{"compound": "anti-bixbyite trimagnesium diphosphide", "method": "r²SCAN", "bulk modulus [GPa]": 62}
{"compound": "Ac2AgIn3", "space_group": "Cm", "method": "r²SCAN", "absorption of a small sphere in water (400 to 700 nm) [μm²/μm³]": 13, "absorption of a small sphere in water (700 to 1350 nm) [μm²/μm³]": 4.9}